First-principles data

With PW6B95-D3(BJ)//ωB97X-D3(BJ), we obtain for the gas-phase reaction RuO4 + SiH(OSiH3)3 → RuO2(OSi(OSiH3)3)(OH) (second reactant: a molecular model of a hydride; surface modeled: silica) (remark: not checked against measurements) an activation enthalpy ΔH‡ at 298 K for the singlet pathway from isolated reactants of 26.1 kJ/mol.

With LC-ωPBE-D3(BJ)/SMD//B3LYP-D4, we obtain for the aqueous cleavage of the B-N bond of B(OH)2-NHBH2 (a cluster model of boron nitride) by water (helped by H3PO4) (3 additional explicit water molecules, 1 M etchant, associative mechanism) (remark: this method missed its lab check) a Gibbs free energy of association of the separated reactants into the reactant complex at 25 °C of 24.5 kJ/mol, a Gibbs free energy change at 25 °C from the separated reactants to transition state 1 (B-O bond-forming step) of 68.8 kJ/mol, a Gibbs free energy of the first intermediate (adduct) relative to the separated reactants at 25 °C of 61.7 kJ/mol, a G(TS2, 2 H transfers) − G(separated reactants) at 25 °C of 74.3 kJ/mol, a relative Gibbs energy of the adduct INT2 (25 °C, separated reactants as zero) of 53.0 kJ/mol and a relative Gibbs energy of the post-reaction complex (25 °C, separated reactants as zero) of -9.7 kJ/mol.

Calculations on the gas-phase reaction GeH2Br2 → GeH2Br + Br with a collision-limit estimate on CCSD(T)//PBE0-D3(BJ) (remark: not checked against measurements) yield a maximum possible log10 k∞ at 200 °C, k∞ in s⁻¹ of -20.0, a maximum possible log10 k∞ at 300 °C, k∞ in s⁻¹ of -13.6 and a maximum possible log10 k∞ at 400 °C, k∞ in s⁻¹ of -9.0.

Calculations on the aqueous cleavage of the Si-Si bond of SiH2(OH)-SiH2PH2 (a cluster model of phosphorus-doped silicon) by HF (3 additional explicit water molecules, 1 M etchant, associative mechanism) with ωB97M-V/SMD//B3LYP-D4 (remark: this method missed its lab check) yield an overall free-energy barrier ΔG‡ (25 °C, largest climb from the reactants or any earlier minimum) of 83.1 kJ/mol, a log10 of the Eyring rate constant per bond (s⁻¹) at 25 °C and 1 M etchant of -1.8 and a log10 of the bimolecular Eyring rate constant per bond (L mol⁻¹ s⁻¹, 25 °C, dilute limit) of -1.8.

With HSE06 (partly with r²SCAN force constants) + T-matrix and Boltzmann transport, we obtain for Ti in an interstitial position in elemental silicon (Si) (+1 charge state with 3 unpaired e⁻, excluding scattering by free carriers) (remark: the same calculation in r2SCAN missed its lab check on dopants that give free carriers; leaves out scattering by the defect's spin or reorientation) a defect concentration at which κ_latt(300 K) is 10% below its defect-free value of 1.1e+19 cm⁻³ and a defect concentration at which κ_latt(300 K) is 50% below its defect-free value of 1.7e+20 cm⁻³.

With r²SCAN+rVV10, we obtain for the reaction O-H* + HfCp2Cl2 → O-Hf(C5H5)2Cl* + HCl (HfCp2Cl2 = dichlorobis(cyclopentadienyl)hafnium) at a full inhibitor layer of acetic acid (bound by AcOH + OH* → C2H3O2* + H2O; 6.7 per nm²), less one molecule per cell, on a-HfO2 with a surface OH coverage of 6.7 per nm² (lateral cell area: 1.19 nm²) (remark: a surface atom is drawn up, over an unknown barrier; an unconfirmed saddle; one patch of a glass that a learned potential made) a Bader charge on the reacting O atom in the transition state of -1.29 e, a Bader charge on the reacting H atom in the transition state of 0.34 e, a Bader charge on the reacting Hf atom in the transition state of 2.33 e and a Bader charge on the reacting Cl atom in the transition state of -0.35 e.

Calculations on an Ir-site vacancy in iridium monosilicide (IrSi) in Pnma, no. 62 with PBEsol + defect scattering theory (remark: not checked against measurements; the crystal distorts easily, so it may depend on the cell; only the initial slope, as a whole at.% may add far less; may depend on the cell's size; may not be converged with the cell's size) yield a direction-averaged residual resistivity per atomic percent in the dilute limit of 77.2 μΩ cm per at.%.

With RPBE//rev-vdW-DF2, we obtain for an adlayer of EtCp on Al-terminated RuAl(100) (simulation cell of 1.61 nm² in the surface plane) (remark: not checked against measurements) an E_f per adsorbate at 5.6 nm⁻² (average, referenced to CH4(g) and H2(g)) of 9.20 eV.

Calculations on Si–H bond cleavage by aqueous HCl in Si(OSiH3)3-H (a cluster model of the native oxide on Si) (microsolvated by 3 additional H2O, c(preassociated etchant) = 1 mol/L, direct path without an adduct) with ωB97M-V/SMD//B3LYP-D4 (remark: this method missed its lab check) yield a gas-phase electronic contribution to the activation free energy at 25 °C of 21.9 kJ/mol, a ΔΔG‡_solv (continuum model, 25 °C) of 54.6 kJ/mol, a ZPE contribution to ΔG‡ at 25 °C of 0.1 kJ/mol, a ΔH_therm contribution to ΔG‡(25 °C) of 1.5 kJ/mol and a contribution of the entropy of activation to ΔG‡ at 25 °C (−TΔS‡) of 54.5 kJ/mol.

With ωB97M-V//ωB97X-D3(BJ), we obtain for gaseous SnCl(OEt) (name: chloro(ethoxo)tin) a Sn-centred 5p character of the orbital holding the additional electron in the structurally relaxed anion of 88 %, an O-centred 2p character of the orbital holding the additional electron in the structurally relaxed anion of 5 %, a Cl-centred 3p character of the orbital holding the additional electron in the structurally relaxed anion of 4 % and a root-mean-square radius of the excess electron's orbital at the optimized anion geometry of 2.1 Å.

Calculations on the fragmentation of surface-bound Ru(cyclo[C(CH2CH2)CHCHCHCHCH])(chd) into Ru(chd) and cyclo[C(CH2CH2)CHCHCHCHCH] adsorbates on ruthenium (10-15) (chd: 1,3-cyclohexadiene) with harmonic transition-state theory on r²SCAN+rVV10//rev-vdW-DF2 (remark: the same calculation in rev-vdW-DF2 missed its lab check on barriers; no saddle, and the path may rise further) yield a log10 k_b (s⁻¹ per site, unit coverages) at 300 °C of 2.9.

Calculations on O incorporated on the N sublattice in gallium(III) nitride (GaN) (+1 charge state, 1 × 10²⁰ defects per cm³, excluding phonon scattering by free carriers) with r²SCAN + T-matrix and Boltzmann transport (remark: this method missed its lab check on dopants that give free carriers; the defect's scattering is probably a little low) yield an average phonon-defect scattering rate at 1 THz of 0.0049 ns⁻¹, an average phonon-defect scattering rate at 1.5 THz of 0.028 ns⁻¹, an average phonon-defect scattering rate at 2 THz of 0.10 ns⁻¹, an average phonon-defect scattering rate at 3 THz of 0.83 ns⁻¹, an average phonon-defect scattering rate at 4 THz of 7.6 ns⁻¹ and an average phonon-defect scattering rate at 6 THz of 17 ns⁻¹.

Calculations on the elementary step CH2CH* → C2H2* + H* at the Al/Rh-terminated (110) surface of RhAl with rev-vdW-DF2 (remark: not checked against measurements) yield a surface reaction energy ΔE, each adsorbate in its own cell of -0.38 eV.

Calculations on the gas-phase dissociation Sc(SiH3)3⁺ (rearranged) → Sc(SiH3)2⁺ (rearranged) + SiH3 with ωB97M-V//ωB97X-D3(BJ) (remark: not checked against measurements; unsure, as CCSD(T) disagrees) yield an energy of dissociation at 0 K of 2.13 eV.

Calculations on the dissociation of an isolated SnCl4 molecule into SnCl3 and Cl⁻ upon capture of a free electron with B2GP-PLYP-D3(BJ)//ωB97X-D3(BJ) (remark: not checked against measurements) yield a 0 K thermochemical limit for the reaction of -0.02 eV.

With PBE0-D3(BJ), we obtain for the gas-phase reaction Ti(OMe)4 + NH3 → Ti(NH2)(OMe)3 + MeOH (remark: not checked against measurements; the saddle lies below the separated products; the barrier from the reactants' complex may be much higher) a ΔH‡ (298 K), one step, relative to separated reactants of 45.8 kJ/mol and a S(TS) − ΣS(separated reactants) at 298 K and 1 bar, one step of -167 J/(mol K).